Calculations on an O atom (bonded to 2 In, 1 Ga and 1 Zn; 3.63 Å from the defect) at an O vacancy (charge +2; the missing O was bonded to 3 In and 1 Zn; nearest metals In at 2.2 Å, In at 2.4 Å, Zn at 2.5 Å, In at 2.5 Å and Zn at 3.1 Å) in amorphous InGaZnO4 with r2SCAN meta-GGA (remark: such values missed their lab check; a learned potential made the glass) yield a nuclear quadrupole coupling constant C_Q of ¹⁷O of -2.91 MHz and an EFG tensor asymmetry of 0.84. Calculations on a slab model of the monoclinic Hf0.5Zr0.5O2 (101) surface (P21/c, free-standing, 7 cation layers) (Hf and Zr in alternate planes, bare) with one-shot HSE06 on r2SCAN+rVV10 orbitals and geometries (remark: not checked against measurements; the k-mesh can miss a band edge) yield an electron affinity measured from the bulk E_C to the mean of the two surface vacuum levels of 1.57 eV. With ωB97M-V//ωB97X-D3(BJ), we obtain for gaseous GaBr3(NHMe2) (name: tribromo(dimethylamine)gallium) a bromine 4p content of the orbital vacated by vertical electron removal of 99 % and a root-mean-square orbital radius r_rms of the electron removed by vertical ionization of 2.4 Å. Calculations on a Zn atom (bonded to 4 O; 2.68 Å from the defect) at an O vacancy (charge +2; the missing O was bonded to 4 Zn; nearest metals Zn at 2.4 Å, Zn at 2.5 Å, Zn at 2.5 Å, Zn at 2.7 Å and Zn at 3.6 Å) in amorphous Ga-Zn oxide (Ga:Zn = 1:5) with r2SCAN meta-GGA (remark: not checked against measurements; a learned potential made the glass; without the cell's charged background, about 0.2 eV higher per unit of positive charge; with the core hole its sign may differ) yield a Zn 1s binding energy shift in the initial-state approximation, relative to the Zn mean in the pristine film of 0.70 eV and an initial-state Zn 1s core-level binding energy shift relative to the same atom in the defect-free structure of 0.58 eV. Calculations on a C atom (bonded to H and 2 N; C-N 1.32 to 1.34 Å) of intact adsorbed 1,2,4-triazole on bare, unpassivated (100) TiN (coverage 0.86 per nm²) with PBEsol ΔSCF on r2SCAN+rVV10 geometries (remark: its lab check passed, but had no case like this; a charge-transfer final state, so the main line may lie higher) yield a C 1s BE (vs. E_F, one-point calibration to experiment) of 286.70 eV. With RPBE, we obtain for an N dangling bond (backed by two Ga and one Al) near the interface of Si3N4 on the polar faces of Al0.25Ga0.75N (1.0 Å into the Al0.25Ga0.75N from interface 2, the N face, (000-1), of Al0.25Ga0.75N against Si3N4, total charge 0, reaction: N• + H2 → N-H + H) (remark: one path at one site in one model; the bonds that change differ from those named; the released atom ends up bonded, not free; an end point may not be fully relaxed; the path dips below its end; not checked against measurements) a final-state energy on the reaction path, measured from the unreacted neutral dangling bond and isolated H2 of 0.73 eV. With r2SCAN+rVV10, we obtain for an isolated TiO2(100) slab of 8 cation layers cleaved from bulk anatase (I41/amd) (at -2% biaxial strain, bare) (remark: not checked against measurements) a ⟨M–O⟩ bond length of 2-coordinated surface O atoms of 1.82 Å, a mean net Bader charge of surface O coordinated to 2 metal atoms of -1.02 e, a ⟨M–O⟩ bond length of 3-coordinated surface O atoms of 1.98 Å and a mean net Bader charge of surface O coordinated to 3 metal atoms of -1.24 e. Calculations on CH3NH* decomposition to CH3* + NH* on an Si-terminated IrSi(011) slab with axes labelled so that b < a < c with r2SCAN+rVV10//rev-vdW-DF2 (remark: the same calculation in rev-vdW-DF2 missed its lab check) yield an activation energy (E_a) relative to the adsorbed reactant state of 2.87 eV. With harmonic transition-state theory on RPBE//rev-vdW-DF2, we obtain for the reaction Sc(Me-amd)* → Sc(CH3NC(CH3)NCH2)* + H* on Sc/Si-terminated ScSi(010) (axes c < a < b) (Me-amd: N,N'-dimethylacetamidinate) (remark: the barrier may be too low, as DFT didn't follow the whole path) a log10(k_rev/s⁻¹) at 300 °C, per site at unit coverages of 4.6. Calculations on W(Al) in ruthenium monoaluminide in Pm-3m, no. 221 with RPBE (remark: not checked against measurements) yield a formation energy above that of the most favorable W site, at the Ru-rich extreme where the formation energy of a native defect falls to zero of 0.00 eV, a formation energy above that of the most favorable W site, at the Al-rich extreme where the formation energy of a native defect falls to zero of 0.00 eV and a defect formation energy relative to the lowest-energy W site, with chemical potentials halfway between their extremes of 0.00 eV. Calculations on the reaction Ga(py)* + pyridine(g) → Ga(py)2* (py = pyridine) at a top Ga atom (originally bonded to 5 F) on GaF3(01-12) at its fivefold site (2.01 nm² cell) with rev-vdW-DF2//r2SCAN+rVV10 (remark: not checked against measurements; a state may be metastable) yield an energy change on ligand uptake of 0.11 eV. With B3LYP-D4/C-PCM with 12 explicit outer waters, we obtain for aqueous [GaF4(H2O)2]⁻ (octahedral, singlet) an average bond distance r(Ga–F) of 1.914 Å, an average gallium–water bond length of 2.032 Å, a number of hydrogen bonds accepted from the solute by outer-shell water molecules of 4 and a H-bond count with outer waters (solute as acceptor) of 7. Calculations on tricarbonyl(cycloheptatriene)molybdenum adsorbed on a full inhibitor layer of bis(dimethylamino)dimethylsilane (bound by SiMe2(NMe2)2 → SiC4H12N* + C2H6N*; 1.3 per nm²), less one molecule per cell, on bare W(110) surface (1.48 nm² cell) with transition-state theory on optB88-vdW//r2SCAN+rVV10 (remark: not checked against measurements; the adsorbed molecule has taken so much charge that it has all but reacted; with estimated vibrations) yield an Arrhenius desorption activation energy of the intact molecule at 250 °C of 4.56 eV, a lg(k_des/s⁻¹), molecular desorption, T = 150 °C of -32.8, a lg(k_des/s⁻¹), molecular desorption, T = 250 °C of -22.3 and a lg(k_des/s⁻¹), molecular desorption, T = 350 °C of -15.3. Calculations on Gd-doped layered hexagonal AlN (4.17% of cation sites, layers held flat) (stress-free, one quasi-random Al46Gd2N48 cell) with r2SCAN+rVV10 (remark: the same calculation in HSE06 missed its lab check; 4f levels left out) yield a calculated bandgap (counting any defect levels) of 3.65 eV. Calculations on gaseous Si(OH) (name: hydroxosilicon) with ωB97M-V//ωB97X-D3(BJ) (remark: not checked against measurements) yield a vertical ionization potential of 6.80 eV, an adiabatic IE of 6.42 eV, a vertical electron affinity EA_v of 0.21 eV, an EA_ad of 0.31 eV and an E(neutral) − E(anion) at the anion's equilibrium geometry of 0.42 eV. Calculations on a Zn atom (bonded to 4 O; 3.71 Å from the defect) at interstitial H (charge -1; as a hydroxyl; nearest metals Zn at 2.3 Å, Ga at 2.5 Å, Ga at 2.5 Å, Zn at 2.6 Å and Zn at 2.8 Å) in amorphous 2:1:2 indium-gallium-zinc oxide with HSE06 on r2SCAN geometries (remark: such values missed their lab check; a learned potential made the glass; metals trap two of the electrons, and in HSE06 such forms are almost never as stable as charge +1) yield a ⁶⁷Zn quadrupole coupling constant (C_Q) of 11.2 MHz. With r2SCAN ΔSCF on HSE06 geometries, we obtain for an N atom (bonded to 2 Si at 1.65 to 1.67 Å with an angle of 120°; 0.0 Å from the defect's centre; 0.8 Å into the amorphous Si3N4 from the interface) at an N dangling bond (backed by two Si) (charge -1; 0.8 Å into the amorphous Si3N4 from the interface) in a stack of Si(111) with an overlayer of Si3N4 (remark: atoms' shifts narrowly missed their lab check; one small model of the interface) a N 1s core-level shift relative to the same atom in the defect-free structure of -2.79 eV. Calculations on the etch step *MoOCl2 + *Cl → MoOCl3(g) (the Mo is an adatom, and takes Cl from the terrace) on Mo(110) with 5.4 Cl per nm² on its terrace (1.12 nm² cell) with r2SCAN+rVV10 (remark: not checked against measurements) yield an energy of reaction forming the adsorbed product, lowest-energy structure found of -0.06 eV. With DD-RSH-CAM, we obtain for Bi on In's site in bixbyite In2O3 in Ia-3 (on the 24d site with 6 O neighbours at a mean 2.19 Å) (remark: a further charge may be stable) a max. stable charge state q of 2 e and a minimum stable charge state of 0.00 e. With harmonic transition-state theory on optB88-vdW//rev-vdW-DF2, we obtain for the surface reaction CH3CCH* → CH3CC* + H* on the Si-terminated PtSi(011) surface (axes b < a < c) (remark: the same calculation in rev-vdW-DF2 missed its lab check on barriers) a log10(k_1/s⁻¹), forward step, T = 200 °C of -5.2, a log10(k_1/s⁻¹), forward step, T = 300 °C of -1.7, a log10(k_1/s⁻¹), forward step, T = 400 °C of 0.7, a log10(k_rev/s⁻¹) at 300 °C, per site at unit coverages of -0.1 and a log10 of the reactive sticking probability at 300 °C of -0.4. With ωB97X-D3(BJ), we obtain for gaseous SiH2(OMe2)⁺ (doublet, cation of: (dimethyl ether)dihydridosilicon) a Si Hirshfeld charge of 0.48 e, a Hirshfeld charge q per single-atom H ligand on the central Si of -0.02 e, a Hirshfeld charge on the dimethyl ether ligand of 0.56 e, a Hirshfeld spin population on the Si atom of 0.79, a Hirshfeld spin population ρ_spin of each single-atom H substituent on the central Si of 0.06 and a Hirshfeld spin population on the dimethyl ether ligand of 0.08. With DD-RSH-CAM, we obtain for P(i) in rhombohedral LN in R3c, no. 161 (remark: a lower state may be missing; an unsure finite-size correction; this method missed its lab check) an E(5+/3+) - E_VBM of 3.86 eV and an E_CBM - E(5+/3+) of 2.43 eV. With ωB97M-V//ωB97X-D3(BJ), we obtain for the gas-phase dissociation SiH2(NH2)2 → SiH(NH2)2 + H (remark: not checked against measurements) a 0 K bond dissociation energy of 3.99 eV. Calculations on the reaction O-H* + Hf(NMe2)4 → O-Hf(NMe2)3* + HNMe2 (Hf(NMe2)4 = tetrakis(dimethylamido)hafnium) at a full inhibitor layer of hexamethyldisilazane (bound by SiMe3(NHSiMe3) + H* → SiC3H9* + SiC3H11N; 2.5 per nm²) on a-HfO2 slab with 6.7 surface OH per nm² (1.19 nm² cell, gas at 10 Pa) with transition-state theory on ωB97M-V//r2SCAN+rVV10 (remark: not checked against measurements; a surface atom is drawn up, over an unknown barrier; one patch of a glass that a learned potential made; the top may be a constrained point on the way into the layer; with estimated vibrations) yield a log10 of the net rate per site in s⁻¹ at 150 °C, ignoring competing reactions of -13.3, a log10 of the net rate per site in s⁻¹ at 250 °C, ignoring competing reactions of -11.8 and a log10 of the net rate per site in s⁻¹ at 350 °C, ignoring competing reactions of -10.8.